Calculated properties

compound	symmetry	case	method	remark	result	experiment
m-HfO2	-	yttrium substituting for hafnium next to a lithium interstitial defect (Y_Hf–Li_i), charge -1, spin 1/2, about C1 symmetry, nucleus: Y with 7 O at 2.16 to 2.33 Å, part of the defect, 3.51 Å from the atom with the most spin	PBEsol on HSE06 geometries	this charge is never the stable one	net spin on the atom (in its Voronoi cell) 0.002 electrons	-
gaseous SiF2(NHMe)	-	name: difluoro(methylamido)silicon	binary-encounter-Bethe (BEB) theory on G0W0 levels//ωB97X-D3(BJ)	not checked against measurements	total electron-impact ionization cross section at 10 eV 0.0987 Å²; total electron-impact ionization cross section at 12 eV 0.405 Å²; total electron-impact ionization cross section at 15 eV 0.971 Å²; total electron-impact ionization cross section at 20 eV 2.76 Å²; total electron-impact ionization cross section at 30 eV 5.98 Å²; total electron-impact ionization cross section at 50 eV 9.03 Å²	-
polar orthorhombic (Pca21) Hf0.5Zr0.5O2 with La on 3.12% of the cation sites and H on 1.56% of the anion sites	-	stress-free, one quasi-random Zr16Hf15LaO63H cell	hybrid DFT (HSE06)	not checked against measurements	calculated band gap (counting any defect levels) 5.67 eV	-
the reaction CHC(O)CHC(O)O* → CC(O)CHC(O)O* + H* on Rh(100)	-	-	rev-vdW-DF2	-	C-H distance in the transition state (breaking bond) 1.53 Å; magnitude of the transition state's imaginary frequency (rigid slab) 730 cm-1; net Bader charge on the adsorbate in the transition state -1.29 e; zero-point correction to the forward barrier -0.14 eV	-
W5Si3 (tungsten silicide)	I4/mcm	W5Si3-type structure	DFT-PBEsol	-	lattice constant a 9.599 Å; lattice constant c 4.927 Å	a = 9.605, c = 4.964 Å (W5Si3 type)
WC (tungsten carbide)	P-6m2	diffusion of interstitial chlorine, at rest Cl takes a site of C and pushes that atom out, in the fastest direction, nearly isotropic, under 1 bar each of HCl and H2, as if the solution stayed dilute and no compound formed	r²SCAN+rVV10 + harmonic transition-state theory on rescaled r²SCAN geometries and vibrations	not checked against measurements; the small cell strains the interstitial, raising its energy; the small cell strains the saddle, raising its energy; a lower path may have been missed	log10 of the permeability in atoms/(m s) (100 °C) -175.9; log10 of the permeability in atoms/(m s) (400 °C) -89.8; log10 of the permeability in atoms/(m s) (800 °C) -49.8	-
wurtzite GaN	-	iron substituting for gallium next to tin substituting for gallium (Fe_Ga–Sn_Ga), charge +1, spin 5/2, about Cs symmetry, nucleus: Fe with 4 N at 1.95 to 1.99 Å, part of the defect and with the most spin	DD-PBE0 on HSE06 geometries	-	net spin on the atom (in its Voronoi cell) 4.064 electrons	-
corundum (Al2O3)	-	chlorine substituting for oxygen next to gallium substituting for aluminum (Cl_O–Ga_Al), charge +2, spin 1/2, about C1 symmetry, nucleus: O with 3 Al at 1.86 to 2.01 Å, with the most spin	PBEsol on HSE06 geometries	-	isotropic ¹⁷O hyperfine coupling a -27.3 MHz; axial ¹⁷O hyperfine coupling b (A∥ = a + 2b) -71.1 MHz; quadrupole coupling eQVzz/h of ¹⁷O -6.47 MHz; net spin on the atom (in its Voronoi cell) 0.455 electrons	-
clean anatase TiO2(101)	-	C atom (bonded to O and 2 C) of intact adsorbed hexafluoroacetylacetone (enol), coverage 0.86 per nm²	r²SCAN ΔSCF on r²SCAN+rVV10 geometries	not checked against measurements; at best metastable, as a reacted form is lower	core-level C 1s binding-energy shift (relative to C bonded to O and 2 C in gaseous Hhfac, 1.23, 1.43 and 1.54 Å from its heavy neighbours) -2.50 eV; initial-state part of the C 1s shift (relative to C bonded to O and 2 C in gaseous Hhfac, 1.23, 1.43 and 1.54 Å from its heavy neighbours) -1.02 eV; final-state (screening) part of the C 1s shift (relative to C bonded to O and 2 C in gaseous Hhfac, 1.23, 1.43 and 1.54 Å from its heavy neighbours) -1.48 eV	-
amorphous InGaZnO_x (In/Ga/Zn molar ratio 2/3/1)	-	In atom (bonded to 5 O; 3.90 Å from the defect) at an O vacancy with one H 2.5 Å away (charge -1; as H on metal; the missing O was bonded to 2 Ga and 1 Zn; the metals nearest to the vacant site are Ga at 1.4 Å, Zn at 1.6 Å, Ga at 2.9 Å, Ga at 3.4 Å and Zn at 3.4 Å)	DFT (r2SCAN)	not checked against measurements; a learned potential made the glass; metals trap two of the electrons, and in HSE06 such forms are almost never as stable as charge +1; without the cell's charged background, about 0.2 eV higher per unit of positive charge; with the core hole its sign may differ	initial-state In 1s binding-energy shift (relative to its element's mean in the defect-free film) -0.10 eV; initial-state In 1s binding-energy shift (relative to the same atom without the defect) -0.01 eV	-
hydroxyl-terminated hexagonal La2O3(0001) with a surface OH density of 10.0 nm⁻²	-	surface O atom (bonded to 2 La, and to Ta of the adsorbate; 0.2 Å below the adsorbate-free surface's top heavy atom) beside the adsorbed product of the step O-Ta(NtBu)(NEt2)2* + H2O → O-Ta(NtBu)(NEt2)(OH)* + HNEt2 (earlier: Ta(NtBu)(NEt2)3 binds at O-H and loses NEt2 as HNEt2), coverage 0.83 per nm²	HSE06 ΔSCF on r²SCAN+rVV10 geometries	its lab check passed, but had no case like this; one of several forms of this termination; the surface is metastable, as it has a lower form; the substrate's O line converged slowly; the product may have lower forms; a little less sure, as it converged slowly	core-level O 1s binding-energy shift (relative to the substrate's own line) 0.96 eV	-
diamond-cubic Ge	Fd-3m	In on Ge's site next to a vacancy of Ge, at the measured lattice, charge -2, spin 1/2, about C2h symmetry, nucleus: Ge with 4 Ge at 2.44 to 2.45 Å, 4.13 Å from the atom with the most spin, mean of 4 alike, the higher in isotropic coupling's size of 2 such	DD-PBE0 on HSE06 geometries	probably depends on the cell's size; sensitive to the k-mesh	net spin on the atom (in its Voronoi cell) 0.014 electrons	-